Simulation summary

HSE06 gives ordered BaS$_{0.25}$Se$_{0.75}$ in Cmmm, No. 65 (+1.2% biaxial strain in the (100) plane) a theoretical band gap E$_g$ of 2.87 eV.

BEEF-vdW predicts that Ag$_3$Ga$_2$InPd$_3$Pt$_3$ in Cmm2, No. 35 has a mean density of states in a window of roughly ±0.4 eV centred on E$_F$ of 0.310 states/eV per atom and a ΔE$_{mix}$ vs. P4mm PtPdAgGa and P4mm PtPdAgIn of 19.47 meV/atom.

vdW-DF2 predicts that In3AlP3Sb in R3m has a volume of 29.3 Å³ per atom.

HSE06 gives NbSi in Cmcm, No. 63 (on the lattice of ZrSi) a theoretical band gap E$_g$ of 0.00 eV.

MS-PBEl gives half-Heusler FeSbV (at 2.5 GPa) a volume of 15.6 Å³ per atom.

HSE06 predicts that ordered Cu$_2$HgSi$_{0.5}$Ge$_{0.5}$S$_4$ in Pm, No. 6 has a minimum optical phonon frequency ω$_{min}$ at the Γ point (imaginary modes negative) of 36.08 1/cm.

MVS gives AgSe$_2$Y in C2/m, No. 12 a theoretical band gap E$_g$ of 2.38 eV.

r²SCAN+D3(BJ)-ATM gives Bi$_3$La$_3$SeTe$_2$Y$_3$ in Cm, No. 8 a volume of 31.6 Å³ per atom.